intermediate in the aqueous cleavage of the Si-H bond of SiH(SiH3)2-H (a cluster model of silicon) by F⁻, 6 further explicit waters, etchant at 1 mol/L, associative path; at this point: adduct | ωB97M-V/SMD//B3LYP-D4 | WBI of the Si–H bond to the leaving group 0.91 | charge of the central Si in Knizia's intrinsic atomic orbital scheme 0.46 e | IAO partial charge of the leaving hydrogen atom -0.17 e | WBI(Si–F, new bond) 0.23
the fifth transition state in the aqueous cleavage of the Si-H bond of SiH(NH2)2-H (a cluster model of hydrogen-rich nitride or polysilazane) by water, 3 further explicit waters, in pure water, associative path; at this point: Si-H breaks | ωB97M-V/SMD//B3LYP-D4 | WBI of the Si–H bond to the leaving group 0.20 | charge of the central Si in Knizia's intrinsic atomic orbital scheme 1.51 e | IAO partial charge of the leaving hydrogen atom -0.48 e
the first transition state in the aqueous oxidation of the Si-H bond of Si(OH)-H on an edge of a ten-atom cage cut from silicon and capped with H, as on a (100) face (a cluster model of silicon) by H2O2 with HF, 3 further explicit waters, etchant at 1 mol/L, its parts already together, multistep oxidation; at this point: Si-O forms and 2 H transfers | ωB97M-V/SMD//B3LYP-D4 | WBI of the Si–H bond to the leaving group 0.89 | charge of the central Si in Knizia's intrinsic atomic orbital scheme 0.74 e | IAO partial charge of the leaving hydrogen atom -0.17 e | Si-O WBO (bond being formed) 0.42
the first transition state in the aqueous cleavage of the Si-H bond of Si(GeH3)3-H (a cluster model of SiGe) by NH2O⁻, 3 further explicit waters, etchant at 1 mol/L, associative path; at this point: Si-O forms | ωB97M-V/SMD//B3LYP-D4 (remark: the vibrations don't confirm a saddle) | WBI of the Si–H bond to the leaving group 0.95 | charge of the central Si in Knizia's intrinsic atomic orbital scheme 0.22 e | IAO partial charge of the leaving hydrogen atom -0.11 e | Si-O WBO (bond being formed) 0.07
first transition state in the aqueous cleavage of the Si-H bond of SiH(CH3)2-H (a cluster model of hydrogen-rich SiC or SiCO) by OH⁻, 3 further explicit waters, etchant at 1 mol/L, associative path; at this point: Si-O forms | ωB97M-V/SMD//B3LYP-D4 | WBI of the Si–H bond to the leaving group 0.91 | charge of the central Si in Knizia's intrinsic atomic orbital scheme 1.04 e | IAO partial charge of the leaving hydrogen atom -0.20 e | Si-O WBO (bond being formed) 0.21
transition state in the aqueous cleavage of the Si-H bond of Si(OH)-H on an edge of a ten-atom cage cut from silicon and capped with H, as on a (100) face (a cluster model of silicon) by acid hydrolysis with H3O⁺, 3 further explicit waters, etchant at 1 mol/L, direct path with no adduct; at this point: Si-O forms, Si-H breaks and H transfer | ωB97M-V/SMD//B3LYP-D4 | WBI of the Si–H bond to the leaving group 0.45 | charge of the central Si in Knizia's intrinsic atomic orbital scheme 0.92 e | IAO partial charge of the leaving hydrogen atom -0.27 e | Si-O WBO (bond being formed) 0.40
the intermediate in the aqueous oxidation of the Si-H bond of Si(SiH3)3-H (a cluster model of silicon) by HO2⁻, 4 further explicit waters, etchant at 1 mol/L, multistep oxidation; at this point: adduct | ωB97M-V/SMD//B3LYP-D4 | WBI of the Si–H bond to the leaving group 0.72 | charge of the central Si in Knizia's intrinsic atomic orbital scheme 0.22 e | IAO partial charge of the leaving hydrogen atom -0.28 e | WBI(Si–O, new bond) 0.31
the second transition state in the aqueous oxidation of the Si-H bond of SiH2(NH2)-H (a cluster model of hydrogen-rich nitride or polysilazane) by H2O2, 3 further explicit waters, etchant at 1 mol/L, multistep oxidation; at this point: H-O forms, Si-H breaks and O-O breaks | ωB97M-V/SMD//B3LYP-D4 (remark: probably too high, as this functional overestimates saddles with a long O-O bond) | WBI of the Si–H bond to the leaving group 0.55 | charge of the central Si in Knizia's intrinsic atomic orbital scheme 1.09 e | IAO partial charge of the leaving hydrogen atom -0.13 e
second transition state in the aqueous oxidation of the Si-H bond of SiH(GeH3)2-H (a cluster model of SiGe) by H2O2 with F⁻, 3 further explicit waters, etchant at 1 mol/L, its parts already together, multistep oxidation; at this point: H-O forms, Si-H breaks, O-O breaks and H transfer | ωB97M-V/SMD//B3LYP-D4 | WBI of the Si–H bond to the leaving group 0.65 | charge of the central Si in Knizia's intrinsic atomic orbital scheme 0.61 e | IAO partial charge of the leaving hydrogen atom -0.11 e
second transition state in the aqueous oxidation of the Si-H bond of Si-H at a corner of a ten-atom cage cut from silicon and capped with H, as on a (111) face (a cluster model of silicon) by H2O2 with F⁻, 3 further explicit waters, etchant at 1 mol/L, its parts already together, multistep oxidation; at this point: H-O forms, Si-H breaks, O-O breaks and H transfer | ωB97M-V/SMD//B3LYP-D4 | WBI of the Si–H bond to the leaving group 0.65 | charge of the central Si in Knizia's intrinsic atomic orbital scheme 0.40 e | IAO partial charge of the leaving hydrogen atom -0.10 e